Task: estimate the HISS result for the (010) surface of Mg2La3Pt2AuIn [Amm2] (13.2 Å film) (remark: doubtful: it includes the strain energy of another functional's geometry).
Answer: surface energy σ 1.16 J/m2

Task: estimate the r²SCAN+D4 result for the NaMgSb (101) surface [P4/nmm, no. 129] (slab thickness = 11.8 Å).
Answer: CBM depth below vacuum 3.94 eV

Task: estimate the LDA result for Ca2Ni3O8 [C2/m] (remark: doubtful: it includes the strain energy of another functional's geometry).
Answer: formation enthalpy -1.74 eV/atom

Task: estimate the r²SCAN result for a cobalt-for-platinum substitution (Co(Pt)) (4-fold site) in Sr2Pt3ZnGe4 [P-4m2, no. 115] (dopant: Co, 6.67%).
Answer: mean density of states in a window of roughly ±0.4 eV centred on EF 0.415 states/eV per atom

Q: What does HSE06 give for Ni6In2Sn3Sb [Pmm2, no. 25]?
A: The formation enthalpy is -0.26 eV/atom.

Q: What does HSE06 give for the ordered TiIn0.8Ga0.2 (110) surface [P4/mmm, no. 123] (slab thickness = 8.3 Å)?
A: The work function Φ is 4.17 eV.

Task: estimate the PBEsol result for an indium-for-niobium substitution (In(Nb)) in 2H-niobium disulfide (on 1 of 8 sublattice sites) (remark: doubtful: it includes the strain energy of another functional's geometry).
Answer: substitution energy 4.14 eV

Task: estimate the r²SCAN+SOC result for Mg substituting for Zn (6-fold site) in ScZn2 [P63/mmc] (1 in 24).
Answer: mean density of states in a window of roughly ±0.4 eV centred on EF 0.754 states/eV per atom

Q: What does r²SCAN give for a neutral Hf-on-Ni antisite in HfRhNiSn [F-43m] (32-atom cell)?
A: The mean density of states in a window of roughly ±0.4 eV centred on EF is 0.633 states/eV per atom.

Q: What does r²SCAN give for a neutral vacant hafnium site (Vac(Hf)) in Hf2TiPt9 [P4/mmm, no. 123] (48-atom supercell, referenced to the pure elements) (remark: doubtful)?
A: The ΔEf is 3.83 eV.

Task: estimate the HSE06 result for a nitrogen-for-oxygen substitution (N(O)) (next to 1 Pt and 2 Sn) in SnPtO4 [I4_1md, no. 109] (on 1 of 16 sublattice sites).
Answer: unit cell dimension a 6.571 Å, cell parameter along the c axis 6.358 Å, ⟨d⟩ from the doped site to its 3 NNs 2.039 Å and volume change per atom 0.763 %

Task: estimate the PET-OMat-S (machine-learned potential) result for a neutral N interstitial in PtNi6Ge [P-6m2] (24-atom cell, from the pure elements).
Answer: ΔEf 0.30 eV

Task: estimate the HSE06 result for an aluminum-for-boron substitution (Al(B)) (site 3 of 3) in Ti2B3 [C2/c, no. 15] (on 1 of 30 sublattice sites) (remark: doubtful: it includes the strain energy of another functional's geometry).
Answer: substitution energy 3.51 eV

Task: estimate the MACE-MPA-0+D3(BJ) (machine-learned potential) result for a 2D sheet of CuC4NH3I [P-1, no. 2] (1 monolayer).
Answer: formation enthalpy -0.08 eV/atom

Task: estimate the HSE12s result for Pb2Sn2S3Te [P-1, no. 2].
Answer: theoretical largest eigenvalue gap in the neighborhood of the Fermi level 0.251 eV and theoretical HOMO-LUMO gap 0.251 eV

Q: What does EAM (force field) give for the TiAl2 (10-10) surface [P6_3/mmc, no. 194] (slab thickness = 13.2 Å)?
A: The surface energy σ is 1.05 J/m2.